a-SiO2 with 4.1 surface OH sites per nm², band of the bend of CH bonded to two C and Hf (the 5th highest in wavenumber of 5 such; 3 modes per cell) at the reacting site before the step O-H* + O-Hf(C5H5)(NMe2)2* → (O)2Hf(C5H5)(NMe2)* + HNMe2 (earlier: HfCp(NMe2)3 binds at O-H and loses NMe2 as HNMe2), A_cell = 1.5 nm² / rev-vdW-DF2 (remark: not checked against measurements; one small patch, and a learned potential made the glass) / out-of-plane IR intensity per cell: 75 km/mol
otherwise H-covered Si(001)-2×1, band of the scissor of AsH2 bonded to Ge (one mode per cell) at the reacting site after the step AsH3(g) → AsH2* + H* (at the two atoms of one dimer (bare Ge and bare Ge)), 2.4 nm² cell / GGA-PBEsol (remark: not checked against measurements; the product may have lower forms; rough, from few k-points) / IR intensity per cell summed over both in-plane directions: 22 km/mol